First-principles data

r²SCAN-D4/SMD//B3LYP-D4 with no outer waters predicts that the aqueous conversion of [Sn(C10H12N2O8)(H2O)2] (square antiprismatic, singlet, ligand bound by 2 amine N and 4 carboxyl O) to [Sn(C10H12N2O8)(H2O)] (pentagonal bipyramidal, singlet, ligand bound by 2 amine N and 4 carboxyl O) (balanced by liquid water; ligand, in any protonation state: ethylenediaminetetraacetate) (remark: not checked against measurements) has a Gibbs energy change under standard-state conditions at 25 °C of -18.0 kJ/mol.
PBE0-D3(BJ)/SMD//B3LYP-D4 with no outer waters gives the aqueous conversion of [Fe(C2H4NO2)3] (distorted octahedral, sextet, ligand bound by 3 amine N and 3 carboxyl O) to [Fe(C2H4NO2)2(C2H5NO2)(OH)] (octahedral, sextet, ligand bound by 2 amine N and 3 carboxyl O, protonated at amine N) (balanced by liquid water; ligand, in any protonation state: glycinate) (remark: not checked against measurements) a Gibbs energy change under standard-state conditions at 25 °C of 23.2 kJ/mol.
ωB97M-V/SMD//B3LYP-D4 with no outer waters gives the aqueous conversion of [Cu(C6H12NO4)(H2O)2]⁺ (distorted octahedral, doublet, ligand bound by 2 alcohol OH, 1 amine N and 1 carboxyl O, protonated at coordinated alcohol O ×2) to [Cu(C6H12NO4)(H2O)]⁺ (square pyramidal, doublet, ligand bound by 2 alcohol OH, 1 amine N and 1 carboxyl O, protonated at coordinated alcohol O ×2) (balanced by liquid water; ligand, in any protonation state: bicinate) (remark: not checked against measurements) a Gibbs energy change under standard-state conditions at 25 °C of 3.1 kJ/mol.
r²SCAN-D4/SMD//B3LYP-D4 with no outer waters predicts that the aqueous conversion of [La(SO4)(H2O)8]⁺ (capped square antiprismatic, singlet, ligand bound by 1 sulfuryl O) to [La(SO4)(H2O)7]⁺ (capped square antiprismatic, singlet, ligand bound by 2 sulfuryl O) (balanced by liquid water; ligand, in any protonation state: sulfate) (remark: not checked against measurements) has a Gibbs energy change under standard-state conditions at 25 °C of -13.0 kJ/mol.